According to r²SCAN, SrBe3O4 (P-62c) has a net spin moment of 0.00 μB per atom. At the r²SCAN level, Ni6RhZn3Ga2 (P1, triclinic) shows a bulk elastic modulus of 185 GPa. At the rev-vdW-DF2 level, Sn2As (R-3m, rhombohedral) shows a ΔEf of -0.02 eV per atom. At the r²SCAN level, Zr3TaC4 (C2/m) shows a density ρ of 8.35 g/cm^3, an energy relative to competing phases of -1 meV/atom, an energy of cohesion of 7.90 eV per atom and a total DOS at the Fermi energy of 0.20 per eV per atom. At the r2SCAN+U+rVV10 level, Fe2Cr4O15 (C2) shows a volume of 15.0 Å³/atom. According to r2SCAN+U, at the ground state's structure, Li3SrAlO4 (P-1, triclinic) has an estimated EC − E_5d(Ce³⁺) of 1.94 eV. At the r²SCAN level, ZnBe3Te4 (P-43m, cubic) shows a bulk elastic modulus of 57 GPa. According to r2SCAN (on a learned potential's structures, which DFT didn't relax again where its forces were small, with any size correction from that potential's own relaxations), Ca3La2Te2O12 (P21/c, monoclinic) (ion: Cu, by: interstitial, directions: 1) has a diffusion barrier of interstitial copper along the most favourable path of 1.60 eV.